Computed values

According to PBEsol, Sc6Au4AlIn (I4/mmm, #139) has a V/N of 19.4 Å^3/atom.
At the HSE12s level, YRu2P2 (I4/mmm, #139) shows a V/N of 15.2 Å^3/atom.